germanium substituting for hafnium near the interface of amorphous HfO2 on amorphous SiO2, a-HfO2 side, 0.1 Å from interface 2, site with 7 O nearest neighbors | HISS (remark: one site in one model; includes a wider rearrangement of the stack; involves a charge at which the stack's own anions bond to each other; the same calculation in HSE06 missed its lab check) | E(+2/0) − EV, with EV of amorphous HfO2: 1.41 eV